Calculated properties

1. Ta2AlC MAX phase in No. 194: r2SCAN (remark: metallic, and in good metals electrons carry most of the heat) carrier thermal conductivity at 300 K according to the Wiedemann–Franz law 55 W/(m K), B/G 1.61, longitudinal speed of sound 5.71 km s⁻¹, shear sound velocity 3.33 km s⁻¹, vm 3.69 km s⁻¹, Debye temperature 453 K, κph,min 1.2 W/(m K) [experimental value: longitudinal speed of sound = 5350 m/s (211 MAX phase), transverse speed of sound = 3250 m/s (211 MAX phase), Debye temperature = 326 K (211 MAX phase, calorimetric)]
2. monoclinic PdCuZn4 in No. 12: r2SCAN (remark: metallic, and in good metals electrons carry most of the heat) carrier thermal conductivity at 300 K according to the Wiedemann–Franz law 110 W/(m K), B/G 4.05, longitudinal speed of sound 4.39 km s⁻¹, shear sound velocity 1.89 km s⁻¹, vm 2.14 km s⁻¹, Debye temperature 268 K, κph,min 0.80 W/(m K)